r2SCAN+rVV10 predicts that Ge₂₅Sb₃₅Se₄₀ glass (at.%) (remark: a learned potential made the glass; this method failed its lab check; its conductivities tend to be low) has a thermal conductivity at 100 K from Allen-Feldman theory of 0.150 W/m-K, a thermal conductivity at 150 K from Allen-Feldman theory of 0.158 W/m-K, a thermal conductivity at 200 K from Allen-Feldman theory of 0.161 W/m-K, a thermal conductivity at 250 K from Allen-Feldman theory of 0.163 W/m-K, a thermal conductivity at 400 K from Allen-Feldman theory of 0.164 W/m-K and a thermal conductivity at 500 K from Allen-Feldman theory of 0.165 W/m-K. r2SCAN+rVV10 gives (Nb₂O₅)₀.₂₂₂(Ta₂O₅)₀.₀₄₄(TeO₂)₀.₇₃₄ glass (remark: a learned potential made the glass; this method failed its lab check; its conductivities tend to be low) a thermal conductivity at 600 K from Allen-Feldman theory of 0.709 W/m-K. r2SCAN+rVV10 predicts that amorphous Ta54Mg37Hf9 oxide (remark: a learned potential made the glass; this method failed its lab check; its conductivities tend to be low) has a thermal conductivity at 100 K from Allen-Feldman theory of 0.382 W/m-K, a thermal conductivity at 150 K from Allen-Feldman theory of 0.536 W/m-K, a thermal conductivity at 200 K from Allen-Feldman theory of 0.649 W/m-K, a thermal conductivity at 250 K from Allen-Feldman theory of 0.731 W/m-K, a thermal conductivity at 400 K from Allen-Feldman theory of 0.864 W/m-K and a thermal conductivity at 500 K from Allen-Feldman theory of 0.907 W/m-K. r2SCAN+rVV10 gives (Nb₂O₅)₀.₃₇(Al₂O₃)₀.₃₅(La₂O₃)₀.₂₈ glass (remark: a learned potential made the glass; this method failed its lab check; its conductivities tend to be low) a thermal conductivity at 100 K from Allen-Feldman theory of 0.394 W/m-K, a thermal conductivity at 150 K from Allen-Feldman theory of 0.548 W/m-K, a thermal conductivity at 200 K from Allen-Feldman theory of 0.659 W/m-K, a thermal conductivity at 250 K from Allen-Feldman theory of 0.739 W/m-K, a thermal conductivity at 400 K from Allen-Feldman theory of 0.873 W/m-K and a thermal conductivity at 500 K from Allen-Feldman theory of 0.916 W/m-K. r2SCAN+rVV10 predicts that amorphous Si95Al5 oxynitride with 52% N (remark: a learned potential made the glass; this method failed its lab check; its conductivities tend to be low) has a thermal conductivity at 100 K from Allen-Feldman theory of 0.448 W/m-K, a thermal conductivity at 150 K from Allen-Feldman theory of 0.701 W/m-K, a thermal conductivity at 200 K from Allen-Feldman theory of 0.893 W/m-K, a thermal conductivity at 250 K from Allen-Feldman theory of 1.04 W/m-K, a thermal conductivity at 400 K from Allen-Feldman theory of 1.30 W/m-K and a thermal conductivity at 500 K from Allen-Feldman theory of 1.39 W/m-K. r2SCAN+rVV10 predicts that (ZrO₂)₀.₇₂₆(Ta₂O₅)₀.₁₇₂(Al₂O₃)₀.₁₀₂ glass (remark: a learned potential made the glass; this method failed its lab check; its conductivities tend to be low) has a thermal conductivity at 100 K from Allen-Feldman theory of 0.436 W/m-K, a thermal conductivity at 150 K from Allen-Feldman theory of 0.620 W/m-K, a thermal conductivity at 200 K from Allen-Feldman theory of 0.756 W/m-K, a thermal conductivity at 250 K from Allen-Feldman theory of 0.855 W/m-K, a thermal conductivity at 400 K from Allen-Feldman theory of 1.02 W/m-K and a thermal conductivity at 500 K from Allen-Feldman theory of 1.07 W/m-K. r2SCAN+rVV10 predicts that (ZrO₂)₀.₅₆₁(Sc₂O₃)₀.₁₃₄(HfO₂)₀.₂₂(Al₂O₃)₀.₀₈₅ glass (remark: a learned potential made the glass; this method failed its lab check; its conductivities tend to be low) has a thermal conductivity at 100 K from Allen-Feldman theory of 0.448 W/m-K, a thermal conductivity at 150 K from Allen-Feldman theory of 0.655 W/m-K, a thermal conductivity at 200 K from Allen-Feldman theory of 0.805 W/m-K, a thermal conductivity at 250 K from Allen-Feldman theory of 0.911 W/m-K, a thermal conductivity at 400 K from Allen-Feldman theory of 1.08 W/m-K and a thermal conductivity at 500 K from Allen-Feldman theory of 1.13 W/m-K. r2SCAN+rVV10 gives amorphous In19Sn11Se70 (remark: a learned potential made the glass; this method failed its lab check; its conductivities tend to be low) a thermal conductivity at 100 K from Allen-Feldman theory of 0.156 W/m-K, a thermal conductivity at 150 K from Allen-Feldman theory of 0.167 W/m-K, a thermal conductivity at 200 K from Allen-Feldman theory of 0.171 W/m-K, a thermal conductivity at 250 K from Allen-Feldman theory of 0.174 W/m-K, a thermal conductivity at 400 K from Allen-Feldman theory of 0.176 W/m-K and a thermal conductivity at 500 K from Allen-Feldman theory of 0.177 W/m-K. r2SCAN+rVV10 predicts that Hf₀.₆Y₀.₃Al₀.₁O₀.₇₂N₀.₇₂ glass (remark: a learned potential made the glass; this method failed its lab check; its conductivities tend to be low) has a thermal conductivity at 600 K from Allen-Feldman theory of 0.904 W/m-K. r2SCAN+rVV10 gives C₅₈H₄₂ glass (ρ = 1.477 g/cm³) (remark: a learned potential made the glass; this method failed its lab check; its conductivities tend to be low) a thermal conductivity at 600 K from Allen-Feldman theory of 0.910 W/m-K. r2SCAN+rVV10 predicts that Ge₂₃Sb₁₈Te₄₈Se₁₁ glass (at.%) (remark: a learned potential made the glass; this method failed its lab check; its conductivities tend to be low) has a thermal conductivity at 100 K from Allen-Feldman theory of 0.136 W/m-K, a thermal conductivity at 150 K from Allen-Feldman theory of 0.141 W/m-K, a thermal conductivity at 200 K from Allen-Feldman theory of 0.144 W/m-K, a thermal conductivity at 250 K from Allen-Feldman theory of 0.145 W/m-K, a thermal conductivity at 400 K from Allen-Feldman theory of 0.146 W/m-K and a thermal conductivity at 500 K from Allen-Feldman theory of 0.146 W/m-K. r2SCAN+rVV10 gives (ZrO₂)₀.₈₅₇(Al₂O₃)₀.₀₈₆(Ta₂O₅)₀.₀₅₇ glass (remark: a learned potential made the glass; this method failed its lab check; its conductivities tend to be low) a thermal conductivity at 600 K from Allen-Feldman theory of 1.18 W/m-K. r2SCAN+rVV10 gives amorphous H38Si34N28 at 1.779 g/cm³ (remark: a learned potential made the glass; this method failed its lab check; its conductivities tend to be low) a thermal conductivity at 100 K from Allen-Feldman theory of 0.232 W/m-K, a thermal conductivity at 150 K from Allen-Feldman theory of 0.324 W/m-K, a thermal conductivity at 200 K from Allen-Feldman theory of 0.393 W/m-K, a thermal conductivity at 250 K from Allen-Feldman theory of 0.448 W/m-K, a thermal conductivity at 400 K from Allen-Feldman theory of 0.554 W/m-K and a thermal conductivity at 500 K from Allen-Feldman theory of 0.595 W/m-K. r2SCAN+rVV10 gives (Ta₂O₅)₀.₅₅(GeO₂)₀.₀₇₈(TeO₂)₀.₃₇₂ glass (remark: a learned potential made the glass; this method failed its lab check; its conductivities tend to be low) a thermal conductivity at 100 K from Allen-Feldman theory of 0.324 W/m-K, a thermal conductivity at 150 K from Allen-Feldman theory of 0.432 W/m-K, a thermal conductivity at 200 K from Allen-Feldman theory of 0.510 W/m-K, a thermal conductivity at 250 K from Allen-Feldman theory of 0.567 W/m-K, a thermal conductivity at 400 K from Allen-Feldman theory of 0.666 W/m-K and a thermal conductivity at 500 K from Allen-Feldman theory of 0.699 W/m-K. r2SCAN+rVV10 predicts that Ge₃₈Te₆₂ glass (at.%) (remark: a learned potential made the glass; this method failed its lab check; its conductivities tend to be low) has a thermal conductivity at 100 K from Allen-Feldman theory of 0.135 W/m-K, a thermal conductivity at 150 K from Allen-Feldman theory of 0.140 W/m-K, a thermal conductivity at 200 K from Allen-Feldman theory of 0.142 W/m-K, a thermal conductivity at 250 K from Allen-Feldman theory of 0.143 W/m-K, a thermal conductivity at 400 K from Allen-Feldman theory of 0.145 W/m-K and a thermal conductivity at 500 K from Allen-Feldman theory of 0.145 W/m-K. r2SCAN+rVV10 predicts that Sb₈P₁₃S₇₉ glass (at.%) (remark: a learned potential made the glass; this method failed its lab check; its conductivities tend to be low) has a thermal conductivity at 600 K from Allen-Feldman theory of 0.168 W/m-K.